Crystal, Space group, Method, Theoretical minimum direct band gap [eV]
trigonal ScAlAs2, "P3m1, trigonal", PBE, 1.642